First-principles data

Crystal  Symmetry  Case  Theory  Remark  Surface energy [J/m2]
CaIr₂SiGe(100) surface  P4/nmm  film thickness 6.2 Å  DFT-LDA  doubtful: it includes the strain energy of another functional's geometry  1.60
PtAl₃(100) surface  Pnma  film thickness 10.2 Å  r2SCAN meta-GGA  -  1.59
RbMoPO₅Cl(100) surface  P4/nmm  film thickness 12.9 Å  DFT (PBEsol)  -  0.36
FeCuAl  P4/nmm  (100) surface, 5.8 Å film  HSE06 hybrid DFT  doubtful: it includes the strain energy of another functional's geometry  1.69
FeCoPtNi  R3m  (11-20) surface, 6.5 Å film  HSE06 hybrid DFT  doubtful: it includes the strain energy of another functional's geometry  1.82
Y₃RuNi₂(101) surface  P4/mmm  film thickness 12.7 Å  r2SCAN meta-GGA  -  1.75
Ni4Au2Sn7  C2/m  (100) surface, 6.6 Å film  DFT (PBEsol)  -  1.02
Pt₃Ag₇(110) surface  Pmm2  film thickness 6.9 Å  DFT (PBEsol)  -  1.25